Calculated properties

DFT (r2SCAN) run on Cl on O's site in amorphous In-Ga-Zn oxide (In:Ga:Zn = 4:2:3), at an O site originally bonded to Zn at 2.08 Å, In at 2.11 Å, In at 2.18 Å, In at 2.21 Å (remark: a learned potential made the glass; not checked against measurements; one site in one model) finished: incorporation energy of ½Cl2 into the O vacancy (initial charge 0, final charge +1, Fermi energy at the CBM, negative if exothermic) = -1.75 eV, incorporation energy of ½Cl2 into the O vacancy (initial charge +2, final charge +1, Fermi energy at the CBM, negative if exothermic) = -1.25 eV
HSE06 on r²SCAN geometries run on amorphous In-Ga-Zn-O (In:Ga:Zn = 2:1:1), Zn atom (neighbours O at 1.95, 2.03 and 2.05 Å; H at 1.65 Å; nearest metal Zn at 2.97 Å; 1.65 Å from the defect) at an O vacancy holding one H (charge +1; as H on metal; the missing O was bonded to 1 In, 1 Ga and 1 Zn; nearest metals Zn at 1.7 Å, In at 2.1 Å, Ga at 2.5 Å, Ga at 3.0 Å and Zn at 3.6 Å) (remark: such values missed their lab check; a learned potential made the glass; includes a lasting rearrangement of the glass) finished: zinc-67 quadrupolar coupling C_Q = 20.3 MHz, quadrupolar asymmetry = 0.25
r²SCAN+rVV10 run on TiO2:In (rutile, 2 In_Ti + 1 V_O in 12 f.u.), unstressed, most stable arrangement identified, Pm space group (remark: not checked against measurements; the rutile cell can't hold a distortion that may lower it) finished: effective coordination number of Ti = 5.3, max. Ti displacement from ideal site = 0.38 Å, max. O displacement from ideal site = 0.24 Å
r²SCAN ΔSCF on r²SCAN+rVV10 geometries run on monoclinic HfO2(-111) hydroxylated to 2.3 bridged and 2.3 terminal OH groups/nm², Cl atom (in Cl5Si2; bonded to Si, and to Hf of the surface; one of 2 alike) of the adsorbed product of the step O-H* + Si2Cl6 → O-Si(SiCl3)Cl2* + HCl (SiCl3 = trichlorosilyl), coverage 0.76 × 10¹⁴ cm⁻² (remark: its lab check passed, but had no case like this; the product may have lower forms) finished: Cl 2p3/2 BE (vs. E_vac of the adsorbate-free surface, one-point calibration to experiment) = 204.04 eV
r²SCAN+rVV10 run on (001)-oriented m-Hf0.5Zr0.5O2 (P21/c) between two molybdenum (110) electrodes shorted to each other, 8 cation planes thick, ordered alloy, clamped to the polar phase's lattice, twofold axis a along the polar phase's long axis, bcc Mo strained to fit the film, abrupt single-domain model (remark: not checked against measurements) finished: out-of-plane zero-field polarization of the structure at the film center, relative to cubic fluorite = 0.5 μC/cm2, electric displacement at the centre of the film = 0.6 μC/cm2, through-thickness strain in the middle of the film relative to bulk strained to the same in-plane lattice = 0.3 %
PBEsol ΔSCF on r²SCAN+rVV10 geometries run on pristine AlN (10-10) facet, F atom (bonded to Al of the surface; one of 2 alike) of reacted WF6 (split into F4W (on Al and N) and 2 × F (on Al)), coverage 1.08 × 10¹⁴ cm⁻² (remark: not checked against measurements; other products may be lower) finished: F 1s binding energy minus that of F bonded to W in gaseous WF6 = -4.55 eV
DFT (r2SCAN) run on interstitial H in amorphous In-Ga oxide (In:Ga = 2:1), charge +1, as a hydroxyl whose O is bonded to Ga at 1.98 Å, Ga at 2.10 Å, In at 2.14 Å, with the next O 1.66 Å from H (remark: a learned potential made the glass; this method's wavenumbers just missed their lab check) finished: harmonic vibrational frequency of the O-H stretch = 2915 1/cm, bond length d(O-H) = 1.005 Å, Bader net charge on hydrogen = 0.64 e
transition-state theory on HSE06-D3(BJ)//r²SCAN+rVV10 run on a-Al2O3 slab with 7.2 surface OH per nm², tricarbonyl(trimethylenemethane)ruthenium adsorbed, in-plane cell area 1.11 nm², pressure of the gas 10 Pa (remark: not checked against measurements; one patch of a glass that a learned potential made; the slab has a lower form) finished: common logarithm of the fraction of sites occupied by the intact molecule at equilibrium at 250 °C, disregarding reactions = -6.3
rev-vdW-DF2 run on net reaction Ru(CH2CHCHCH2)(CO)3 + 4/3 HCHO → Ru + 2 C2H2 + 13/3 CO + 7/3 H2 (solid Ru, all other species gaseous) (remark: this method missed its lab check, putting depositions too far uphill) finished: ΔE_elec of reaction = 7.56 eV, reaction free energy ΔG(T = 200 °C, p_i = 1 bar for each gas) = 2.51 eV, reaction free energy ΔG(T = 300 °C, p_i = 1 bar for each gas) = 1.62 eV, reaction free energy ΔG(T = 400 °C, p_i = 1 bar for each gas) = 0.72 eV
DFT (r2SCAN) run on ZrO2 in the tetragonal P42/nmc phase with 12.5% gadolinium and 12.5% niobium substitution on the cation sublattice, fully relaxed, single Zr24Gd4Nb4O64 SQS (remark: not checked against measurements) finished: min(a_pc, b_pc, c_pc) = 5.133 Å, pseudocubic lattice parameter b_pc, with a_pc ≤ b_pc ≤ c_pc = 5.148 Å, maximum pseudocubic lattice parameter = 5.235 Å
r²SCAN-D4/SMD//B3LYP-D4 run on oxidative attack of HOCl on the Si–Ge bond of the Si(GeH3)(OH)2–GeH3 cluster model of SiGe in water, 3 additional explicit water molecules, 1 M etchant, stepwise oxidation (remark: this method missed its lab check; the change with temperature is unreliable; ωB97M-V's barriers for Ge and SiGe are far above those from measured etch rates) finished: log10 of the reaction rate per bond in 1/s from the Eyring equation at 80 °C with 1 M etchant = 3.3
HSE06 ΔSCF on r²SCAN+rVV10 geometries run on amorphous InGaZnO4 with 6.9 OH per nm², surface Zn atom (bonded to 4 O; 2.6 Å below the adsorbate-free surface's top heavy atom) beside intact adsorbed ZrCl4, coverage 0.86 per nm² (remark: its lab check passed, but had no case like this; one small patch, and a learned potential made the glass; the surface is metastable, as it has a lower form; a bond of the surface opens) finished: Zn 2p3/2 CLS relative to the substrate component = -0.15 eV
r²SCAN+rVV10//rev-vdW-DF2 run on reaction MoCpN* → Mo(Cp)* + N* on Mo(111) (remark: this method puts whole depositions too far uphill) finished: reaction energy with each species adsorbed separately = -0.40 eV
DFT (r2SCAN) run on amorphous In-Ga-Zn-O (In:Ga:Zn = 3:1:2), In atom (bonded to 4 O and 1 H; to 5 O without the defect; 1.88 Å from the defect) at interstitial H (charge -1; as H on metal; nearest metals Zn at 1.7 Å, In at 1.9 Å, In at 2.8 Å, Zn at 3.0 Å and Zn at 3.2 Å) (remark: not checked against measurements; a learned potential made the glass; usually not the lowest form at this charge; includes a lasting rearrangement of the glass; without the cell's charged background, about 0.2 eV higher per unit of positive charge; with the core hole its sign may differ) finished: initial-state indium 1s core-electron binding energy minus its mean value in the film without defects = 0.42 eV, ΔE_B(In 1s, initial state) with respect to the same site in the defect-free cell = 0.12 eV
HISS run on 4H-SiC (P63mc, hexagonal), Ag in an interstitial position, overall spin moment 1 μB when the defect charge is +2, 0 μB when it is +1, metastable arrangement when it is +1 (remark: this method missed its lab check) finished: E(+/2+) - E_VBM = 0.83 eV, E_CBM - E(+/2+) = 2.85 eV
DFT (r2SCAN) run on MgAl2O4 (Fd-3m), cleavage on the (311) plane, spinel structure, a cut that shares one atomic plane's atoms between the two sides, with O outermost on both sides (remark: may depend on the slab's thickness; this cut was chosen for its relaxed work, and a flat one may break fewer bonds) finished: largest site magnetic moment with the two halves moved rigidly far apart = 0.32 Bohr magnetons
r²SCAN on r²SCAN+rVV10 geometries run on gaseous (cyclopentadienyl)indium (InCp), In atom (bonded to 5 C), in the isolated-molecule limit finished: Bader charge on In in the ground state = 0.52 e, Q_Bader of In (final state, incl. core-hole charge) = 1.07 e
ωB97M-V/C-PCM//B3LYP-D4 with no outer waters run on aqueous ligand substitution [Bi(H2O)8]³⁺ + C2H7NO → [Bi(C2H8NO)(OH)(H2O)5]³⁺ + 2 H2O, ligand, in any protonation state: ethanolamine (remark: the same calculation in ωB97M-V/SMD missed its lab check) finished: log stability constant (log₁₀ K) at 25 °C = 9.2
DFT (r2SCAN) run on polar orthorhombic (Pca21) HfO2 with Sr on 6.25% of the cation sites and compensating vacancies on 3.12% of the O sites, with the dopants filling adjacent cation planes in turn, normal to the polar phase's c axis, stress-free, Hf30Sr2O62 cell, single domain, axis 1 the long one and 3 along the polarization as counted from fluorite (remark: not checked against measurements) finished: piezoelectric charge constant d33 = -1.0 pm/V, piezoelectric charge constant d31 = -2.0 pm/V, piezoelectric charge constant d32 = -4.7 pm/V, piezoelectric charge constant d15 = -3.1 pm/V, piezoelectric charge constant d24 = 6.0 pm/V, effective piezoelectric coefficient d33,f of a clamped film along c = -2.98 pm/V
RPBE//rev-vdW-DF2 run on the reaction Co(Cp)* → Co(cyclo[CCHCHCHCH])* + H* on Co/Si-terminated CoSi(100) finished: energy barrier for the surface reaction from the adsorbed initial state = 1.04 eV
rev-vdW-DF2//r²SCAN+rVV10 run on W(110) bearing 3.5 terrace F per nm², etch step *WF4 + *F → WF5(g) (the W is an adatom, and takes F from the terrace), periodic surface cell, 1.13 nm² in area (remark: not checked against measurements; the reference surface isn't in its lowest form; the surface rearranged as it relaxed) finished: energy change of the surface reaction up to the adsorbed products, without desorption = 0.67 eV, ΔE_reaction (product adsorbed, most stable form found) = 0.63 eV
PBEsol ΔSCF on r²SCAN+rVV10 geometries run on pristine TiN (100) facet, C atom (bonded to 3 H and C) of intact adsorbed EtOH, coverage 0.86 × 10¹⁴ cm⁻² (remark: not checked against measurements; the hole is probably overscreened in this small cell) finished: core-level C 1s binding-energy shift (relative to C bonded to 3 H and C in gaseous EtOH, after adding the adsorbate-free surface's work function) = -1.58 eV
one-shot HSE06 on r²SCAN+rVV10 orbitals and geometries run on free-standing (110) slab of tetragonal (P42/nmc) Hf0.5Zr0.5O2 with 6 cation layers, hkl for a 3.6 × 3.6 × 5.2 Å cell, Hf/Zr planes alternating, 1 × (O → NH) per face per 26 Å² (remark: this method missed its lab check; it may have no barrier to the lower form; sensitive to the arrangement of H; only metastable; the k-mesh can miss a band edge) finished: ionization energy (IE) from the bulk VBM to the mean vacuum level of the two faces = 7.72 eV
PBEsol ΔSCF on r²SCAN+rVV10 geometries run on amorphous SiO2 with 4.1 Si-CH3 per nm², P atom (in a molecule with no bond to the surface; bonded to 3 O and C) of intact adsorbed BuPO3H2, coverage 0.69 per nm² (remark: not checked against measurements; one small patch, and a learned potential made the glass) finished: core-level P 2p3/2 binding-energy shift (relative to P bonded to 3 O and C in gaseous BuPO3H2) = -1.35 eV